Pb2LaNbO6 (C2/m)
functional: HSE
mass density: 7.922 g/cm3
average distance from each atom to its closest neighbor: 2.113 angstrom
unit cell dimension a: 10.01 angstrom
lattice parameter b: 5.879 angstrom
unit-cell parameter c: 6.310 angstrom
angle between the a and c axes of the conventional cell: 123.1 degrees

CeNiPb (P6$_3$/mmc, No. 194)
functional: GGA-PBEsol
mass density: 10.32 g/cm3
average distance from each atom to its closest neighbor: 2.808 angstrom
unit cell dimension a: 4.526 angstrom
unit-cell parameter c: 7.365 angstrom
average Pb-site bond length (3 nearest neighbors): 2.613 angstrom

V$_6$SnGe (Pm-3, No. 200)
functional: r²SCAN
mass density: 7.287 g/cm3
average distance from each atom to its closest neighbor: 2.403 angstrom
unit cell dimension a: 4.838 angstrom
average Ge-site bond length (12 nearest neighbors): 2.679 angstrom

Ti$_3$S (P6$_3$22, No. 182)
functional: GGA-PBEsol
mass density: 4.402 g/cm3
average distance from each atom to its closest neighbor: 2.282 angstrom
unit cell dimension a: 5.393 angstrom
unit-cell parameter c: 5.261 angstrom
average Ti-site bond length (2 nearest neighbors): 2.282 angstrom

NbV$_2$Se$_4$Te$_2$ (P3m1, No. 156)
functional: rev-vdW-DF2
mass density: 6.204 g/cm3
average distance from each atom to its closest neighbor: 2.609 angstrom
unit cell dimension a: 3.401 angstrom
unit-cell parameter c: 20.46 angstrom
average V-site bond length (6 nearest neighbors): 2.516 angstrom

Ag$_2$HfSeO$_6$ (Fm-3m, No. 225)
functional: HSE
remark: doubtful: two programs disagree under PBEsol
mass density: 8.364 g/cm3

Ta3W2CN4 (P3m1)
functional: r²SCAN
mass density: 15.32 g/cm3
average distance from each atom to its closest neighbor: 2.196 angstrom
unit cell dimension a: 2.924 angstrom
unit-cell parameter c: 14.32 angstrom
average W-site bond length (6 nearest neighbors): 2.189 angstrom

MgY3Al2 (P4/mmm)
functional: r²SCAN
mass density: 3.868 g/cm3
average distance from each atom to its closest neighbor: 3.149 angstrom
unit cell dimension a: 3.651 angstrom
unit-cell parameter c: 11.11 angstrom
average Al-site bond length (8 nearest neighbors): 3.140 angstrom

Al$_5$BP$_6$ (C2/m, No. 12)
functional: GGA-PBEsol
mass density: 2.951 g/cm3
average distance from each atom to its closest neighbor: 2.318 angstrom
unit cell dimension a: 18.27 angstrom
lattice parameter b: 3.507 angstrom
unit-cell parameter c: 6.173 angstrom
angle between the a and c axes of the conventional cell: 109.4 degrees

Fe$_3$SnSe$_2$ (P6$_3$/mmc, No. 194)
functional: rVV10
mass density: 6.366 g/cm3
average distance from each atom to its closest neighbor: 2.478 angstrom
unit cell dimension a: 4.231 angstrom
unit-cell parameter c: 14.94 angstrom
average Se-site bond length (4 nearest neighbors): 2.618 angstrom

CsRbPdSe$_2$ (C2/m, No. 12), C2/m ordered phase, 43% dissimilar pairs
functional: HSE
mass density: 5.117 g/cm3
average distance from each atom to its closest neighbor: 2.925 angstrom
unit cell dimension a: 15.56 angstrom
lattice parameter b: 7.798 angstrom
unit-cell parameter c: 11.17 angstrom
angle between the a and c axes of the conventional cell: 112.4 degrees

Sc$_4$PtAg$_3$ (P4/mmm, No. 123)
functional: r²SCAN
mass density: 7.506 g/cm3
average distance from each atom to its closest neighbor: 2.908 angstrom
unit cell dimension a: 3.366 angstrom
unit-cell parameter c: 13.64 angstrom
average Pt-site bond length (8 nearest neighbors): 2.853 angstrom

Zr$_6$PdGa (Pm-3, No. 200)
functional: r²SCAN
mass density: 7.310 g/cm3
average distance from each atom to its closest neighbor: 2.802 angstrom
unit cell dimension a: 5.478 angstrom
average Zr-site bond length (14 nearest neighbors): 3.183 angstrom

Al$_5$P$_2$BiSb$_2$ (R3m, No. 160)
functional: r²SCAN
mass density: 4.126 g/cm3
average distance from each atom to its closest neighbor: 2.514 angstrom
unit cell dimension a: 4.189 angstrom
unit-cell parameter c: 51.59 angstrom
mean radius of the first coordination shell around the aluminum site: 2.567 angstrom

TaIr$_2$Al$_5$ (I4/mmm, No. 139)
functional: r²SCAN
mass density: 9.808 g/cm3
average distance from each atom to its closest neighbor: 2.599 angstrom
unit cell dimension a: 4.031 angstrom
unit-cell parameter c: 14.59 angstrom
average Ir-site bond length (12 nearest neighbors): 2.666 angstrom

NaPbTiBiO$_6$ (F-43m, No. 216)
functional: HSE
mass density: 7.551 g/cm3
average distance from each atom to its closest neighbor: 2.132 angstrom
unit cell dimension a: 8.004 angstrom
average Pb-site bond length (12 nearest neighbors): 2.831 angstrom